First-principles data

DFT-PBE predicts that a NbTiO₄(0 1 0) slab in Cmmm (3.4 Å film) has a density of states N(E) averaged over approximately EF ± 0.2 eV of 0.499 states/eV per atom.
DFT-PBEsol gives CoPdNi in P3m1 a ΔHf of 0.08 eV per atom.
DFT-PBEsol gives a CoNiSi₄(1 1 0) slab in I4₁/amd (7.6 Å film) a γ_surf of 1.78 J m-2.
PBE+D3 gives an ilmenite ZnSnO₃(0001) slab (9.5 Å film) an EA of 4.98 eV.